Simulation summary

[r²SCAN with semicore states] amorphous Ga-Zn oxide (Ga:Zn = 5:1), O atom (bonded to 2 Ga and 1 Zn at 1.84 to 1.96 Å), defect-free, quenched sample 7 (remark: such values missed their lab check; a learned potential made the glass): ¹⁷O quadrupole coupling C_Q (eQV_zz/h) = 4.75 MHz
[HSE06 on r²SCAN geometries] amorphous InGaZnO_x (In/Ga/Zn molar ratio 2/1/3), O atom (bonded to 4 In; 2.80 Å from the defect) at an O vacancy holding two H (charge +2; as one H on metal and a hydroxyl; the missing O was bonded to 2 In and 2 Zn; nearest metals In at 2.1 Å, In at 2.2 Å, Zn at 2.6 Å, Zn at 3.1 Å and Zn at 3.2 Å) (remark: such values missed their lab check; a learned potential made the glass): ¹⁷O quadrupole coupling C_Q (eQV_zz/h) = 2.48 MHz
[LAK on r²SCAN geometries] amorphous InGaZnO_x (In/Ga/Zn molar ratio 1/1/2), O atom (bonded to 1 In and 3 Zn; to 2 In and 2 Zn without the defect; 3.91 Å from the defect) at an O vacancy holding one H (charge -1; as H on metal; the missing O was bonded to 1 In and 3 Zn; nearest metals Zn at 1.7 Å, In at 1.8 Å, Zn at 2.2 Å, Zn at 2.5 Å and Zn at 3.5 Å) (remark: such values missed their lab check; a learned potential made the glass; it may ionize in a larger cell; metals trap two of the electrons, and in HSE06 such forms are almost never as stable as charge +1): ¹⁷O quadrupole coupling C_Q (eQV_zz/h) = -2.06 MHz
[HSE06 on r²SCAN geometries] amorphous InGaZnO_x (In/Ga/Zn molar ratio 3/2/1), O atom (bonded to 2 Ga and 1 Zn; to 1 In, 2 Ga and 1 Zn without the defect; 3.15 Å from the defect) at an O vacancy holding one H (charge -1; as H on metal; the missing O was bonded to 2 In and 2 Ga; nearest metals Ga at 1.6 Å, In at 2.1 Å, Ga at 2.2 Å, In at 2.8 Å and Zn at 3.4 Å) (remark: such values missed their lab check; a learned potential made the glass; it may ionize in a larger cell; metals trap two of the electrons, and in HSE06 such forms are almost never as stable as charge +1; the sign means little, as η is near 1): ¹⁷O quadrupole coupling C_Q (eQV_zz/h) = 3.77 MHz
[r²SCAN with semicore states] amorphous Ga-Zn mixed oxide with a molar Ga-to-Zn ratio of 2:1, O atom (bonded to 1 Ga and 2 Zn at 1.83 to 1.96 Å), defect-free quenched configuration #7 (remark: such values missed their lab check; a learned potential made the glass): ¹⁷O quadrupole coupling C_Q (eQV_zz/h) = 5.30 MHz
[r2SCAN meta-GGA] amorphous In-Ga-Zn oxide (In:Ga:Zn = 2:3:1), O atom (bonded to 2 In and 1 Ga; 3.44 Å from the defect) at an O vacancy (charge 0; the missing O was bonded to 2 In and 2 Ga; nearest metals Ga at 1.6 Å, In at 2.0 Å, In at 2.2 Å, Ga at 2.2 Å and Zn at 3.5 Å) (remark: such values missed their lab check; a learned potential made the glass): ¹⁷O quadrupole coupling C_Q (eQV_zz/h) = 6.16 MHz, quadrupole asymmetry parameter η = 0.32
[HSE06 on r²SCAN geometries] amorphous In-Zn oxide (In:Zn = 2:1), O atom (bonded to 3 In and 1 Zn; 3.50 Å from the defect) at interstitial H (charge +1; as a hydroxyl; nearest metals In at 2.6 Å, In at 2.7 Å, In at 2.8 Å, In at 2.9 Å and In at 3.0 Å) (remark: such values missed their lab check; a learned potential made the glass): ¹⁷O quadrupole coupling C_Q (eQV_zz/h) = 1.51 MHz
[HSE06 on r²SCAN geometries] amorphous InGaZnO_x (In/Ga/Zn molar ratio 1/1/4), O atom (bonded to 1 In, 1 Ga and 2 Zn; 2.89 Å from the defect) at an O vacancy (charge 0; the missing O was bonded to 1 In, 1 Ga and 2 Zn; nearest metals Ga at 1.6 Å, Zn at 1.7 Å, In at 2.1 Å, Zn at 2.6 Å and Ga at 3.3 Å) (remark: such values missed their lab check; a learned potential made the glass): ¹⁷O quadrupole coupling C_Q (eQV_zz/h) = -1.97 MHz
[LAK on r²SCAN geometries] amorphous In-Zn oxide (In:Zn = 5:1), O atom (bonded to 4 In at 2.18 to 2.28 Å) (the lower in coupling of 2 such), defect-free, quenched sample 6 (remark: such values missed their lab check; a learned potential made the glass): ¹⁷O quadrupole coupling C_Q (eQV_zz/h) = -2.74 MHz
[r2SCAN meta-GGA] amorphous Ga-Zn oxide (Ga:Zn = 1:5), O atom (bonded to 1 Ga and 3 Zn; 3.74 Å from the defect) at interstitial H (charge -1; as a hydroxyl; nearest metals Zn at 2.4 Å, Zn at 2.5 Å, Zn at 2.5 Å, Zn at 2.6 Å and Ga at 2.8 Å) (remark: such values missed their lab check; a learned potential made the glass; metals trap two of the electrons, and in HSE06 such forms are almost never as stable as charge +1; includes a lasting rearrangement of the glass): ¹⁷O quadrupole coupling C_Q (eQV_zz/h) = -1.89 MHz, quadrupole asymmetry parameter η = 0.57
[HSE06 on r²SCAN geometries] amorphous In-Ga mixed oxide with a molar In-to-Ga ratio of 1:5, O atom (bonded to 3 Ga; 2.82 Å from the defect) at an O vacancy holding one H (charge -1; as H on metal; the missing O was bonded to 1 In and 2 Ga; nearest metals Ga at 1.3 Å, Ga at 2.0 Å, In at 2.2 Å, Ga at 3.5 Å and Ga at 3.6 Å) (remark: such values missed their lab check; a learned potential made the glass; metals trap two of the electrons, and in HSE06 such forms are almost never as stable as charge +1): ¹⁷O quadrupole coupling C_Q (eQV_zz/h) = 7.22 MHz
[LAK on r²SCAN geometries] a-In2O3, O atom (bonded to 4 In at 2.13 to 2.37 Å), defect-free quenched configuration #6 (remark: such values missed their lab check; a learned potential made the glass): ¹⁷O quadrupole coupling C_Q (eQV_zz/h) = -2.18 MHz
[r²SCAN with semicore states] amorphous In-Ga mixed oxide with a molar In-to-Ga ratio of 1:2, O atom (bonded to 2 In and 1 Ga at 1.84 to 2.13 Å) (the higher in coupling of 2 such), defect-free quenched configuration #8 (remark: such values missed their lab check; a learned potential made the glass): ¹⁷O quadrupole coupling C_Q (eQV_zz/h) = 6.09 MHz
[r2SCAN meta-GGA] amorphous In-Ga-Zn oxide (In:Ga:Zn = 1:4:1), O atom (bonded to 1 In, 2 Ga and 1 Zn; 2.57 Å from the defect) at an O vacancy holding one H (charge +1; as H on metal; the missing O was bonded to 1 In, 2 Ga and 1 Zn; nearest metals Ga at 1.8 Å, Zn at 2.1 Å, Ga at 2.3 Å, In at 2.4 Å and Ga at 3.5 Å) (remark: such values missed their lab check; a learned potential made the glass): ¹⁷O quadrupole coupling C_Q (eQV_zz/h) = 1.70 MHz, quadrupole asymmetry parameter η = 0.88
[HSE06 on r²SCAN geometries] amorphous In-Zn mixed oxide with a molar In-to-Zn ratio of 1:1, O atom (bonded to 1 In and 3 Zn; 3.92 Å from the defect) at an O vacancy with one H 4.6 Å away (charge -1; as H on metal; the missing O was bonded to 3 In and 1 Zn; the metals nearest to the vacant site are In at 1.7 Å, In at 2.3 Å, In at 2.5 Å, In at 2.5 Å and Zn at 3.5 Å) (remark: such values missed their lab check; a learned potential made the glass; it may ionize in a larger cell; metals trap two of the electrons, and in HSE06 such forms are almost never as stable as charge +1; the sign means little, as η is near 1): ¹⁷O quadrupole coupling C_Q (eQV_zz/h) = -2.58 MHz
[LAK on r²SCAN geometries] amorphous In-Ga mixed oxide with a molar In-to-Ga ratio of 2:1, O atom (bonded to 3 In and 1 Ga; 2.97 Å from the defect) at interstitial H (charge +1; as a hydroxyl; nearest metals In at 2.5 Å, In at 2.7 Å, Ga at 2.7 Å, In at 2.7 Å and In at 2.9 Å) (remark: such values missed their lab check; a learned potential made the glass): ¹⁷O quadrupole coupling C_Q (eQV_zz/h) = -1.91 MHz